First-principles data

- 1T-niobium ditelluride [P-3m1]: vdW-DF-C09 lowest optical phonon at the zone centre (negative if imaginary) 113.5 cm⁻¹
- ordered In$_{0.25}$Ga$_{0.375}$Al$_{0.375}$N [Pm], under biaxial strain of -1.5% in the (001) plane: DFT (PBEsol) lattice constant a 5.516 Å, lattice constant b 3.185 Å, lattice constant c 10.69 Å, density 5.587 g/cm³, mean distance to the nearest neighbour 1.926 Å, shortest distance from N to its first shell of neighbours 1.862 Å
- HgMg2SeTe2 [P3m1], +2.4% biaxial strain in the (0001) plane: DFT (PBEsol) energy relative to the unstrained cell 7.938 meV/atom, mean in-plane stress, positive in tension 1.678 GPa
- SnPtS$_4$ [P-3m1]: PET-OMAD-S+D3(BJ) (machine-learned potential) (remark: doubtful: it relaxed to a cell whose proportions differ from the given one's by over 8%) bulk modulus 61 GPa
- AgIn [P4/mmm]: SevenNet-0 (machine-learned potential) (remark: doubtful: it relaxed to a cell whose proportions differ from the given one's by over 8%) formation energy 0.00 eV/atom
- V$_2$MoO$_6$ [P4$_2$/mnm]: DFT (PBEsol) net magnetic moment 0.03 μB/atom
- LaScBiAlO6 [R3]: LDA (VWN) calculated band gap 2.40 eV
- Rb2Ni2Ta4O13 [C2/m]: DFT (r2SCAN) largest spin moment on one atom 1.690 μB
- MoTi$_2$Se$_6$ [C2/m], constrained to the MoSn$_2$Se$_6$ lattice: rVV10 density of states within about 0.2 eV of the Fermi level 0.503 states/eV per atom, spin polarisation near the Fermi level 68.27 %, largest spin moment on one atom 1.495 μB
- NiFe [Pm-3m]: DFT (PBE) density 8.197 g/cm³, mean distance to the nearest neighbour 2.470 Å, lattice constant a 2.852 Å, mean distance from the Ni site to its 8 nearest neighbours 2.470 Å; vs experimental value: NiFe (tetrataenite, P4/mmm): density 8.275 g/cm³ (calculated from cell)
- Rb4ZrSe4 [P-43m], +2% biaxial strain in the (110) plane: DFT (PBEsol) calculated band gap 2.54 eV
- CoMn [Pm-3m]: MACE-MPA-0 (machine-learned potential) formation energy -0.06 eV/atom